compound & system & method & remark & thermochemical threshold energy at 0 K [eV] \\
\hline
the gas-phase dissociative electron attachment e⁻ + SiMe2(SMe) → SiMe(SMe) + CH3⁻ & - & CCSD(T)//ωB97X-D3(BJ) & not checked against measurements & 2.06 \\
gas-phase dissociative ionization e⁻ + Al(EtCp)Me2 → Al(EtCp)Me⁺ + CH3 + 2 e⁻ & - & ωB97M-V//ωB97X-D3(BJ) & not checked against measurements & 8.17 \\
the gas-phase dissociative electron attachment e⁻ + MoH2F → MoH2 + F⁻ & - & PBE0-D3(BJ)//ωB97X-D3(BJ) & not checked against measurements & 1.84 \\
gas-phase dissociative ionization e⁻ + 1-C4F8 → C2F5⁺ + C2F3 + 2 e⁻ & parent molecule: octafluoro-1-butene & PBE0-D3(BJ)//ωB97X-D3(BJ) & - & 13.66 \\